Computed values

harmonic transition-state theory on r²SCAN+rVV10//rev-vdW-DF2 predicts that Ta(HCl)NCl3* → TaNCl3* + HCl* on TaN(10-11) (ε phase, N-term.) (remark: the same calculation in rev-vdW-DF2 missed its lab check on barriers; the barrier may be far too high, as the path may not begin at the reactant's lowest pose; no saddle, as the path falls straight to the products; a reactant or product has no intact minimum; further bonds break past the saddle) has a log10 of the forward rate coefficient in s⁻¹ at 200 °C of 6.1, a log10 of the forward rate coefficient in s⁻¹ at 300 °C of 7.3 and a log10 of the forward rate coefficient in s⁻¹ at 400 °C of 8.2.

PBEsol ΔSCF on r²SCAN+rVV10 geometries gives an N atom (bonded to 2 C and Si, and to Zn of the surface) of intact adsorbed SiMe3(NMe2) on bare amorphous InGaZnO4 (coverage 0.86 per nm²) (remark: its lab check passed, but had no case like this; one small patch, and a learned potential made the glass) a N 1s BE (vs. E_vac of the adsorbate-free surface, one-point calibration to experiment) of 405.40 eV.

a collision-limit estimate on ωB97M(2)//PBE0-D3(BJ) predicts that the gas-phase reaction MoCl3(NH2)2 → MoCl2(NH2)2 + Cl (remark: not checked against measurements) has an upper-bound log10 k(p→∞) at 200 °C, with k in s⁻¹ of -14.0, an upper-bound log10 k(p→∞) at 300 °C, with k in s⁻¹ of -8.5 and an upper-bound log10 k(p→∞) at 400 °C, with k in s⁻¹ of -4.6.

r²SCAN-D4//ωB97X-D3(BJ) gives gaseous Mo(NtBu)F (name: (tert-butylimido)fluoromolybdenum) (remark: not checked against measurements) a VIE of 7.96 eV, an AIE of 7.42 eV, an EA_vert of 0.71 eV, an adiabatic electron affinity (EA_a) of 0.76 eV and an anion VDE of 0.77 eV.

r²SCAN on r²SCAN+rVV10 geometries gives a C atom (in CO2; bonded to 2 O, and to O of the surface) of reacted CO2 (turned into CHO3 (with OH from the slab, on Hf)) on monoclinic HfO2(-111) hydroxylated to 2.3 bridged and 2.3 terminal OH groups/nm² (coverage = 0.76/nm2) (remark: other products may be lower) a Q_Bader of C (ground state) of 2.33 e.

r²SCAN-D4//ωB97X-D3(BJ) predicts that gaseous InMe2(tBu) (name: (tert-butyl)dimethylindium) (remark: not checked against measurements) has a VIE of 7.64 eV, an AIE of 6.74 eV, an adiabatic electron affinity (EA_a) of 0.55 eV and an anion VDE of 1.17 eV.

rev-vdW-DF2//r²SCAN+rVV10 gives the reaction O(surface) + Cl2(g) → 2 Cl(surface) + 1/2 O2(g) on rearranged form of bare β-Ga2O3(010), after replacing 2.9 O per nm² by 2 Cl each (1.37 nm² cell) (remark: not checked against measurements; a rebuilt layer, which a real surface needn't reach) an average reaction energy from zero to this coverage of -1.40 eV.

HSE06 on r²SCAN geometries predicts that an O atom (bonded to 3 In and 1 Zn; 2.34 Å from the defect) at an O vacancy holding one H (charge -1; as H on metal; the missing O was bonded to 3 In and 1 Ga; nearest metals Ga at 1.6 Å, In at 1.7 Å, In at 2.3 Å, In at 2.5 Å and Ga at 3.7 Å) in amorphous InGaZnO_x (In/Ga/Zn molar ratio 3/2/1) (remark: such values missed their lab check; a learned potential made the glass; it may ionize in a larger cell; metals trap two of the electrons, and in HSE06 such forms are almost never as stable as charge +1; the sign means little, as η is near 1) has a ¹⁷O quadrupolar coupling constant C_Q of 4.07 MHz.

transition-state theory on ωB97M-V//r²SCAN+rVV10 gives (cyclopentadienyl)tris(dimethylamido)hafnium adsorbed on a full inhibitor layer of acetylacetone (enol) (bound by Hacac + NH2* → C5H7O2* + NH3; 3.4 per nm²), less one molecule per cell, on amorphous Si3N4 with 4.3 NH2 and 4.3 NH per nm² (1.16 nm² cell) (remark: not checked against measurements; one patch of a glass that a learned potential made; the slab has a lower form; with estimated vibrations) an activation energy of non-dissociative desorption at 250 °C (Arrhenius) of 0.94 eV, a log10 of the rate constant for non-dissociative desorption in s⁻¹ at 150 °C of 7.8, a log10 of the rate constant for non-dissociative desorption in s⁻¹ at 250 °C of 10.0 and a log10 of the rate constant for non-dissociative desorption in s⁻¹ at 350 °C of 11.5.

B3LYP-D4/C-PCM predicts that the second transition state of Ga-N bond rupture in the wet etching of GaN by aqueous H2PO4⁻ (cluster model Ga(OH)2(H2O)-NHGa(OH)2(H2O)) (3 further explicit waters, etchant at 1 mol/L, a path on which the metal first binds the new group; at this point: Ga-N breaks) has a Ga-N bond distance (bond to the leaving group) of 2.852 Å and a magnitude of the imaginary vibrational frequency of 153 cm-1.

detailed balance with unit sticking on optB88-vdW//rev-vdW-DF2 gives SiClI3 on tetragonal MoSi2(112) with Si termination (remark: the same calculation in rev-vdW-DF2 missed its lab check on binding energies; an adsorbate has partly split) a log10 of the desorption rate constant in s⁻¹ at 200 °C of -5.1, a log10 of the desorption rate constant in s⁻¹ at 300 °C of -1.4 and a log10 of the desorption rate constant in s⁻¹ at 400 °C of 1.1.

r²SCAN with spin–orbit coupling predicts that L12 scandium trialuminide in #221 (remark: not checked against measurements) has a combined area of the spin-up and spin-down Fermi surfaces of 23.2 Å⁻², a v_F (Fermi-surface average) of 9.47 ×10⁵ m/s and a density of states at the Fermi level of 0.291 states/(eV atom).

PBE0-D3(BJ)//ωB97X-D3(BJ) gives the gas-phase dissociative ionization e⁻ + Ni(acac) → Ni⁺ + acac + 2 e⁻ (acac: acetylacetonato) (remark: not checked against measurements) a thermochemical threshold at 0 K of 11.73 eV.

r²SCAN+rVV10 predicts that an interstitial Ni atom in 2H-molybdenum(IV) selenide (remark: a lower state may be missing) has a no. of unpaired electrons for defect charge +1 of 1, a no. of unpaired electrons for defect charge 0 of 0.0 and a Ni site-projected magnetic moment inside the PAW augmentation sphere, defect charge +1 of 0.39 μB.

PBEsol on r²SCAN geometries predicts that Br substituting for Te at the (111) coherent twin boundary in cubic zinc telluride (ZnTe) in #216 (rotation-type twin, total supercell charge +1) (remark: not checked against measurements) has a dopant segregation energy at the site closest to the fault plane, taken from the side of the polar fault with the lower dopant energy, negative values meaning segregation is favored of -0.011 eV.

HSE06-D3(BJ)//r²SCAN+rVV10 predicts that the reaction SiH2* → SiH* + H* (decomposition of an adsorbed fragment; the group's H moves to a surface Si atom that is bonded to its site) bridging neighbouring atoms of two dimers in one row (Si and Si) on otherwise clean 2×1-reconstructed Si(001) under an in-plane strain of −1.5% (surface cell area 2.29 nm²) (remark: not checked against measurements; a state with two lone dangling bonds may have a lower, spin-polarized form; its electronic state is in doubt) has a reaction energy of 0.13 eV.